First-principles data

Compound; Space group; Case; Functional; Remark; Result
β-digallium triselenide; -; niobium substituting for gallium (site 2 of 2), 1 out of 12; PBEsol+DMFT; -; "largest persistent d-electron local moment in the paramagnet 1.759 μB; largest instantaneous d-shell magnetic moment 2.192 μB"
H2P2ZrO6; -; two-dimensional (2D) nanosheet; LDA; -; ionization potential (IP) 6.78 eV
lanthanum monoxide; -; film with its surfaces parallel to the (110) planes, ≈10 Å thick, La → Lu substitution at the outermost La sites; HSE06; -; work function 2.85 eV
Sc5PtIn4; P4/mmm; (101) surface, 9.6 Å film; r2SCAN+SOC; -; computed energy band gap 0.00 eV
AlIn3P2Sb2; Amm2; neutral aluminum antisite on the indium site (site 2 of 2), vs. pure elements, 32 atoms/cell; rev-vdW-DF2; doubtful: it includes the strain energy of another functional's geometry; formation energy -0.64 eV
Mn3Ga4; R-3m; neutral Ga vacancy (11-fold site), 28-atom cell, Ga-rich; PET-OMat-S (machine-learned potential); -; formation energy 1.58 eV
ZnBa3N2O; P4/mmm; -; PBEsol; -; computed Eg^dir 0.326 eV
half-Heusler SnCoTa; F-43m; phosphorus substituting for tin, 1 out of 8; r2SCAN; -; energy of substitution -0.11 eV
In5ScCN5; P1; short dopant–dopant distance; OFR2; doubtful: it includes the strain energy of another functional's geometry; binding energy Eb of the defect pair (negative for attraction) -0.438 eV
La8Ge5Sn; I-4; -; r2SCAN+D3(BJ)-ATM+SOC; -; density of states N(E) averaged over approximately EF ± 0.4 eV 0.395 states/eV per atom
Nb2WMoC4; P3m1; -; r2SCAN; -; volume 10.9 A^3/atom
Ni2Co; Immm; (001) surface plane, 3.7 Å thin film; r2SCAN; -; work function 4.32 eV
chromium tetraboride; Pnnm; (001) surface plane, 8.5 Å thin film; r2SCAN; -; "⟨dNN⟩ 1.764 Å; extent of the slab's atomic coordinates along the surface normal 6.890 Å; minimum atomic pair distance r_min 1.654 Å"
CaWO4; I41/amd; (100) surface, 3.7 Å film; r2SCAN+rVV10; -; ionization potential (IP) 7.78 eV
Ti2Mo3; R-3m; (11-20) surface, 8.8 Å film; r2SCAN+SOC; -; surface energy γ 2.49 J/m2
AlFeRu2; R-3m; manganese substituting for iron, 1 out of 8; PBEsol+DMFT; -; "largest persistent d-electron local moment in the paramagnet 2.864 μB; largest instantaneous d-shell magnetic moment 3.191 μB"
Ir2B3; P63/mmc; -; PBEsol; -; "density of states N(E) averaged over approximately EF ± 0.2 eV 0.234 states/eV per atom; modulus of rigidity (Hill average) 118.8 GPa; Young's modulus E in the Hill approximation 315.7 GPa; elastic stiffness constant C11 384.7 GPa; elastic stiffness constant C12 235.0 GPa; elastic stiffness constant C13 205.2 GPa"
NiTa2Si2; C2/m; -; BEEF-vdW; -; volume 14.2 A^3/atom
Nb2Te; P4/nmm; neutral hydrogen interstitial defect, 24-atom host supercell, Te-rich regime; rVV10; -; formation energy -0.19 eV
La3P2S; P-3m1; (11-20) surface plane, 6.3 Å thin film; PBEsol; -; computed energy band gap 0.00 eV
zirconium ditelluride; R-3m; two-dimensional (2D) nanosheet, thickness 1 layer; MS-PBEl; doubtful: it includes the strain energy of another functional's geometry; ΔHf -0.93 eV/atom
Cu4PtTi; F-43m; hafnium substituting for titanium, 1 out of 4; PET-OMat-S (machine-learned potential); -; energy of substitution -0.75 eV
RbKPdBr4; Pmmm; neutral K vacancy, 28-atom cell; PBEsol; -; "total magnetic moment per cell 0.992 μB; largest local spin magnetic moment μ_spin 0.114 μB"
BiFr3; Fm-3m; (110) surface plane, 9.9 Å thin film; PET-MAD-S 1.6 (machine-learned potential); -; surface energy γ 0.11 J/m2
TaWSSe3; P-3m1; neutral Cu interstitial, 36-atom cell; MS-PBEl; -; density of states N(E) averaged over approximately EF ± 0.4 eV 0.369 states/eV per atom
ferroelectric lithium tantalate; -; beryllium substituting for lithium, 1 out of 8; PBEsol; -; energy of substitution 1.47 eV
Sn7GeS2Se4Te2; I4mm; -; PET-OMat-S (machine-learned potential); doubtful: the cell and its end members may not have kept one structure; energy of mixing ΔE_mix (reference states: Sn4SSe2Te and Ge4SSe2Te, both in space group P4mm) 8.331 meV atom⁻¹
HgCdBeTe3; Cm; -; WC; -; reciprocal of the direction-averaged inverse hole effective mass 0.149 m₀
ScYCS; P6_3mc; (11-20) surface plane, 8.9 Å thin film; HSE06; -; ionization potential (IP) 4.12 eV
clinoenstatite-type magnesium metagermanate; -; silicon substituting for germanium, 1 out of 8; r2SCAN+D3(BJ); doubtful: the cell isn't fully relaxed; energy of substitution -3.49 eV
copper(II) molybdate-III; P-1; chlorine substituting for oxygen (next to 1 Cu and 2 Mo), 6.25% Cl doping; HISS; not the ground state; total magnetic moment per cell 3 μB
Mo6Ta5Zr; Immm; -; HSE06; doubtful: it includes the strain energy of another functional's geometry; ΔHf -0.13 eV/atom